Calculations on VTaO4 (Cmmm) (+2.4% uniaxial strain along [001]) with r²SCAN yield a DOS spin polarization near E_F of 99.37 % and a maximum site-projected spin moment of 1.570 μB.
Calculations on Cu₂ZnSnO₄ (P3̄m1) with DFT-LDA yield a DOS spin polarization near E_F of -29.81 % and a maximum site-projected spin moment of 0.146 μB.